DFT (PBEsol) gives a neutral vacancy on the In sublattice (site 3 of 3) in In3GaAs4 [No. 1] (32-atom supercell) a calculated gap between filled and empty levels of 0.000 eV.

AM05 gives Bi replacing Ge (4-fold site) in Ge5SiN8 [No. 166] (substitution level 1/10) a calculated gap between filled and empty levels of 0.000 eV.

DFT (PBEsol) predicts that Zn replacing Al (next to 1 As and 3 Sb) in Al3BiAsSb [No. 156] (substitution level 1/12) has a calculated gap between filled and empty levels of 0.000 eV.

HSEsol gives a neutral F interstitial defect in LiLa4CuO8 [No. 65] (28-atom supercell) (remark: doubtful: the step to a band edge, which was taken from another method's bands, may not hold here) a calculated gap between filled and empty levels of 0.000 eV.

SCAN gives a neutral In-on-As antisite defect in In2Ga2P3As [No. 25] (32-atom supercell) a calculated gap between filled and empty levels of 0.108 eV.

DFT (PBE) predicts that a neutral As-on-In antisite defect (site 2 of 2) in In4GaAs5 [No. 8] (30-atom supercell) has a calculated gap between filled and empty levels of 0.000 eV.

DFT (r2SCAN) predicts that Pb replacing Al (site 2 of 4) in InAl2N3 [No. 156] (25% Pb doping) has a calculated gap between filled and empty levels of 0.000 eV.

DFT (PBE) predicts that In4GaAs4Sb [No. 8] has a calculated gap between filled and empty levels of 0.000 eV.

DFT (PBE) gives In3Ga3As4Sb2 [P1] a calculated gap between filled and empty levels of 0.000 eV.

DFT (PBE) gives Al replacing Pb (site 1 of 2) in Pb3CdSe4 [No. 166] (substitution level 1/12) a calculated gap between filled and empty levels of 0.000 eV.

PBE+D3(BJ) gives InSb3Se2Te4 [No. 1] (remark: doubtful) a calculated gap between filled and empty levels of 0.095 eV.

rev-vdW-DF2 gives a neutral Bi-on-Pb antisite in PbBi2Te4 [R3m] (28-atom cell) a calculated gap between filled and empty levels of 0.000 eV.

DFT (PBE) predicts that erlichmanite (OsS2) has a calculated gap between filled and empty levels of 0.000 eV.

GFN1-xTB (tight binding) gives SiGe [No. 44] (-1% biaxial epitaxial strain on (001), i.e. {10-10} referred to the hexagonal parent cell) a calculated gap between filled and empty levels of 0.000 eV.

HSE06@PBE gives a neutral Cd-on-Te antisite (site 3 of 3) in Cd5Se2Te3 [Cm] (30-atom cell) a calculated gap between filled and empty levels of 0.734 eV.

B3LYP gives Se replacing P in B2PN [No. 115] (substitution level 1/8) a calculated gap between filled and empty levels of 0.000 eV.

DFT (PBEsol) gives a neutral As vacancy in Ca4In4SbAs3 [R3m] (24-atom cell) a calculated gap between filled and empty levels of 0.000 eV.

HSE03 gives SrAuAs [No. 63] (+3% biaxial strain in the (10-10) plane, indexed on the ordered cell) (remark: doubtful: the step to a band edge, which was taken from another method's bands, may not hold here) a calculated gap between filled and empty levels of 0.000 eV.

hybrid DFT (HSE06) predicts that a neutral vacancy on the Al sublattice in wurtzite AlP (36-atom supercell) has a calculated gap between filled and empty levels of 0.733 eV and a largest spin moment on one atom of 0.290 μB.

HSE06@PBE gives N substituting for O (site 1 of 2) in GeSiO4 [C2221] (12.5% N) a calculated gap between filled and empty levels of 2.929 eV, a net spin moment of the cell of 1 μB and a largest spin moment on one atom of 0.296 μB.

hybrid DFT (HSE06) gives a neutral V-on-Hf antisite (site 2 of 2) in Hf2TiVO8 [P1] (36-atom cell) a calculated gap between filled and empty levels of 2.785 eV, a net spin moment of the cell of 4 μB and a largest spin moment on one atom of 0.788 μB.

DFT (PBE) gives a neutral vacancy on the Si sublattice (site 2 of 2) in Ge3Si [No. 156] (32-atom supercell) a calculated gap between filled and empty levels of 0.000 eV.

hybrid DFT (HSE06) predicts that N replacing O (6-fold site) in Na3In2CoO6 [No. 12] (16.7% N doping) has a calculated gap between filled and empty levels of 1.553 eV, a net spin moment of the cell of 1 μB and a largest spin moment on one atom of 0.478 μB.

DFT (PBE) gives a neutral vacancy on the Ta sublattice in TaAs2 [No. 12] (36-atom supercell) a calculated gap between filled and empty levels of 0.000 eV.

r2SCANh gives kesterite-type Cu2ZnSnS4 a calculated gap between filled and empty levels of 0.968 eV.

r2SCAN+D4 gives a neutral vacancy on the Te sublattice in BiTeCl [No. 186] (+1.6% biaxial strain in the (0001) plane of the ordered structure, 24-atom supercell) a calculated gap between filled and empty levels of 0.968 eV.

PBE+D3(BJ) gives a neutral vacancy on the Se sublattice (site 2 of 2) in Mo2SSe2Te [No. 156] (24-atom supercell) a calculated gap between filled and empty levels of 0.000 eV.

DFT (PBEsol) gives a neutral vacancy on the Ge sublattice (site 3 of 3) in Ge3Si7 [No. 1] (30-atom supercell) a calculated gap between filled and empty levels of 0.000 eV.

DFT (PBE) predicts that a neutral O self-interstitial in Cu2O [No. 224] (24-atom supercell) (remark: doubtful: the moment doesn't fit the electron count, so bands are partly filled on this k-mesh) has a calculated gap between filled and empty levels of 0.000 eV.

DFT (PBEsol) predicts that a two-dimensional structure of GeSb2SeTe3 has a calculated gap between filled and empty levels of 0.151 eV.

DFT (PBE) gives a neutral Ga-on-As antisite in InGa3P3As [P3m1] (32-atom cell) a calculated gap between filled and empty levels of 0.000 eV.

DFT (PBE) predicts that Ga4Al2As5Sb [P3m1] has a calculated gap between filled and empty levels of 0.000 eV.